r2SCAN gives an O atom (bonded to 2 In and 1 Ga; 3.23 Å from the defect) at an O vacancy holding two H (charge 0; as two H on metals; the missing O was bonded to 2 In and 1 Zn; nearest metals In at 2.0 Å, In at 2.4 Å, Zn at 3.2 Å, Ga at 3.3 Å and Ga at 3.6 Å) in am-InGaZnO₄ (remark: not checked against measurements; a learned potential made the glass; with the core hole its sign may differ) an initial-state chemical shift of the O 1s binding energy from its mean in the defect-free film of -0.52 eV and a ΔE_B(O 1s, initial state) with respect to the same site in the defect-free cell of -0.02 eV. r2SCAN gives an O atom (bonded to 1 In and 3 Zn; 3.75 Å from the defect) at interstitial H (charge -1; as a hydroxyl; nearest metals Zn at 2.3 Å, Zn at 2.3 Å, Zn at 2.6 Å, Zn at 2.7 Å and Zn at 2.9 Å) in amorphous In-Zn oxide (In:Zn = 1:5) (remark: not checked against measurements; a learned potential made the glass; it may ionize in a larger cell; metals trap two of the electrons, and in HSE06 such forms are almost never as stable as charge +1; without the cell's charged background, about 0.2 eV higher per unit of positive charge; with the core hole its sign may differ) an initial-state chemical shift of the O 1s binding energy from its mean in the defect-free film of -0.01 eV and a ΔE_B(O 1s, initial state) with respect to the same site in the defect-free cell of 0.10 eV. r2SCAN gives an O atom (bonded to 1 In and 2 Ga; 2.88 Å from the defect) at interstitial H (charge +1; as a hydroxyl; nearest metals Ga at 2.4 Å, In at 2.6 Å, Ga at 2.9 Å, In at 3.0 Å and In at 3.2 Å) in amorphous In-Ga oxide (In:Ga = 1:1) (remark: not checked against measurements; a learned potential made the glass; without the cell's charged background, about 0.2 eV higher per unit of positive charge; with the core hole its sign may differ) an initial-state chemical shift of the O 1s binding energy from its mean in the defect-free film of -0.26 eV and a ΔE_B(O 1s, initial state) with respect to the same site in the defect-free cell of 0.18 eV. r2SCAN predicts that an O atom (bonded to 3 In and 1 Ga; 3.19 Å from the defect) at an O vacancy (charge 0; the missing O was bonded to 2 In and 1 Ga; nearest metals Ga at 1.4 Å, In at 1.8 Å, In at 2.3 Å, Zn at 2.7 Å and Zn at 3.4 Å) in a-InGaZnO (In:Ga:Zn = 4:2:3) (remark: not checked against measurements; a learned potential made the glass; with the core hole its sign may differ) has an initial-state chemical shift of the O 1s binding energy from its mean in the defect-free film of 0.57 eV and a ΔE_B(O 1s, initial state) with respect to the same site in the defect-free cell of -0.24 eV. r2SCAN gives an O atom (bonded to 2 In and 1 Ga; 3.74 Å from the defect) at interstitial H (charge -1; as H on metal; nearest metals Ga at 1.9 Å, In at 2.0 Å, Zn at 2.5 Å, In at 3.0 Å and In at 3.1 Å) in a-InGaZnO (In:Ga:Zn = 2:1:1) (remark: not checked against measurements; a learned potential made the glass; usually not the lowest form at this charge; without the cell's charged background, about 0.2 eV higher per unit of positive charge; with the core hole its sign may differ) an initial-state chemical shift of the O 1s binding energy from its mean in the defect-free film of -0.21 eV and a ΔE_B(O 1s, initial state) with respect to the same site in the defect-free cell of -0.43 eV. r2SCAN predicts that an O atom (bonded to 4 In; 3.39 Å from the defect) (the higher in shift of 2 such) at an O vacancy (charge 0; the missing O was bonded to 3 In; nearest metals In at 1.7 Å, In at 2.1 Å, In at 2.1 Å, In at 3.1 Å and In at 3.6 Å) in amorphous In-Ga-Zn oxide (In:Ga:Zn = 10:1:1) (remark: not checked against measurements; a learned potential made the glass; with the core hole its sign may differ) has an initial-state chemical shift of the O 1s binding energy from its mean in the defect-free film of 0.16 eV and a ΔE_B(O 1s, initial state) with respect to the same site in the defect-free cell of 0.03 eV. r2SCAN gives an O atom (bonded to 4 Zn; 2.07 Å from the defect) at an O vacancy holding two H (charge +2; as one H on metal and a hydroxyl; the missing O was bonded to 4 Zn; nearest metals Zn at 2.1 Å, Zn at 2.2 Å, Zn at 2.3 Å, Zn at 2.8 Å and Zn at 3.7 Å) in amorphous Ga-Zn-O with Ga:Zn = 1:5 (remark: not checked against measurements; a learned potential made the glass; without the cell's charged background, about 0.2 eV higher per unit of positive charge; with the core hole its sign may differ) an initial-state chemical shift of the O 1s binding energy from its mean in the defect-free film of 0.23 eV and a ΔE_B(O 1s, initial state) with respect to the same site in the defect-free cell of 0.44 eV. r2SCAN predicts that an O atom (bonded to 2 Ga and 1 Zn; 3.72 Å from the defect) at an O vacancy holding two H (charge 0; as two H on metals; the missing O was bonded to 3 Ga; nearest metals Ga at 1.9 Å, Ga at 2.0 Å, Ga at 2.4 Å, Ga at 3.3 Å and Ga at 3.4 Å) in amorphous Ga-Zn-O with Ga:Zn = 2:1 (remark: not checked against measurements; a learned potential made the glass; with the core hole its sign may differ) has an initial-state chemical shift of the O 1s binding energy from its mean in the defect-free film of 0.53 eV and a ΔE_B(O 1s, initial state) with respect to the same site in the defect-free cell of 0.10 eV. r2SCAN gives an O atom (bonded to 4 Zn; 2.81 Å from the defect) at interstitial H (charge -1; as H on metal; nearest metals Zn at 1.6 Å, Zn at 1.8 Å, Zn at 2.3 Å, Zn at 3.1 Å and In at 3.3 Å) in amorphous In-Zn-O with In:Zn = 1:2 (remark: not checked against measurements; a learned potential made the glass; usually not the lowest form at this charge; includes a lasting rearrangement of the glass; without the cell's charged background, about 0.2 eV higher per unit of positive charge; with the core hole its sign may differ) an initial-state chemical shift of the O 1s binding energy from its mean in the defect-free film of -0.08 eV and a ΔE_B(O 1s, initial state) with respect to the same site in the defect-free cell of 0.08 eV. r2SCAN gives an O atom (bonded to 3 In and 1 Zn; 2.51 Å from the defect) at interstitial H (charge +1; as a hydroxyl; nearest metals In at 2.3 Å, In at 2.6 Å, Zn at 2.6 Å, In at 2.6 Å and In at 2.8 Å) in amorphous In-Ga-Zn oxide (In:Ga:Zn = 4:1:1) (remark: not checked against measurements; a learned potential made the glass; without the cell's charged background, about 0.2 eV higher per unit of positive charge; with the core hole its sign may differ) an initial-state chemical shift of the O 1s binding energy from its mean in the defect-free film of -0.03 eV and a ΔE_B(O 1s, initial state) with respect to the same site in the defect-free cell of 0.12 eV. r2SCAN predicts that an O atom (bonded to 2 In and 1 Ga; 2.67 Å from the defect) at interstitial H (charge -1; as H on metal; nearest metals Zn at 1.7 Å, In at 1.9 Å, In at 2.8 Å, Zn at 3.0 Å and Zn at 3.2 Å) in a-InGaZnO (In:Ga:Zn = 3:1:2) (remark: not checked against measurements; a learned potential made the glass; usually not the lowest form at this charge; includes a lasting rearrangement of the glass; without the cell's charged background, about 0.2 eV higher per unit of positive charge; with the core hole its sign may differ) has an initial-state chemical shift of the O 1s binding energy from its mean in the defect-free film of 0.34 eV and a ΔE_B(O 1s, initial state) with respect to the same site in the defect-free cell of 0.00 eV. r2SCAN gives an O atom (bonded to 1 Ga and 2 Zn; 2.96 Å from the defect) at an O vacancy holding one H (charge -1; as H on metal; the missing O was bonded to 1 Ga and 2 Zn; nearest metals Ga at 1.8 Å, Zn at 2.0 Å, Zn at 2.6 Å, Zn at 3.2 Å and Zn at 3.7 Å) in amorphous In-Ga-Zn oxide (In:Ga:Zn = 1:1:2) (remark: not checked against measurements; a learned potential made the glass; it may ionize in a larger cell; metals trap two of the electrons, and in HSE06 such forms are almost never as stable as charge +1; includes a lasting rearrangement of the glass; without the cell's charged background, about 0.2 eV higher per unit of positive charge; with the core hole its sign may differ) an initial-state chemical shift of the O 1s binding energy from its mean in the defect-free film of 0.20 eV and a ΔE_B(O 1s, initial state) with respect to the same site in the defect-free cell of 0.15 eV. r2SCAN predicts that an O atom (neighbours Ga at 1.84 Å (which has 4 O), Zn at 1.87 Å (4 O), Zn at 1.99 Å (4 O); 2.63 Å from the defect) at an O vacancy (charge +2; the missing O was bonded to 1 Ga and 2 Zn; nearest metals Zn at 2.1 Å, Ga at 2.5 Å, Zn at 2.5 Å, Ga at 2.6 Å and Ga at 3.7 Å) in amorphous Ga-Zn-O with Ga:Zn = 1:2 (remark: not checked against measurements; a learned potential made the glass; without the cell's charged background, about 0.2 eV higher per unit of positive charge; with the core hole its sign may differ) has an initial-state chemical shift of the O 1s binding energy from its mean in the defect-free film of 0.25 eV and a ΔE_B(O 1s, initial state) with respect to the same site in the defect-free cell of 0.57 eV. r2SCAN gives an O atom (bonded to 1 In and 2 Ga; 2.88 Å from the defect) at interstitial H (charge -1; as H on metal; nearest metals Zn at 1.9 Å, In at 1.9 Å, Ga at 2.6 Å, In at 2.8 Å and Zn at 2.8 Å) in a-InGaZnO (In:Ga:Zn = 1:3:2) (remark: not checked against measurements; a learned potential made the glass; usually not the lowest form at this charge; includes a lasting rearrangement of the glass; without the cell's charged background, about 0.2 eV higher per unit of positive charge; with the core hole its sign may differ) an initial-state chemical shift of the O 1s binding energy from its mean in the defect-free film of -0.10 eV and a ΔE_B(O 1s, initial state) with respect to the same site in the defect-free cell of 0.07 eV.